[DFT-PBEsol] Cr2PtAu5 (space group I4/mmm): heat of formation = 0.07 eV/atom
[r²SCAN+D3(BJ)] TiSnS2Te2 (space group P3m1): heat of formation = -0.70 eV/atom
[DFT (r2SCAN)] ordered Zr₀.₅Ti₁.₅N (space group Imma): heat of formation = -1.40 eV/atom
[hybrid DFT (HSE06)] AgCd2AlSe4 (space group I-42m): heat of formation = -0.77 eV/atom
[vdW-DF] ordered Cs₀.₅Rb₁.₅S (space group P4̄m2): heat of formation = -1.34 eV/atom
[DFT (r2SCAN)] LaHf3 (space group P-6m2): heat of formation = 0.15 eV/atom
[DFT (r2SCAN)] Zn₃SiAl (space group P6₃mc): heat of formation = 0.19 eV/atom
[PET-OMAD-S (machine-learned potential)] WVCN (space group Pmn2₁): heat of formation = -0.71 eV/atom
[PET-OMAD-S (machine-learned potential)] TiZn2Al (space group P4/mmm): heat of formation = -0.34 eV/atom
[DFT-PBEsol] RuN₂ (space group Pnnm): heat of formation = 0.17 eV/atom
[hybrid DFT (HSE06)] Ti₂ZrHfN₄ (space group Pmm2) (remark: doubtful: it includes the strain energy of another functional's geometry): heat of formation = -1.70 eV/atom
[PET-OMat-S+D3(BJ) (machine-learned potential)] ZnBeS₂ (space group Pmc2₁): heat of formation = -0.99 eV/atom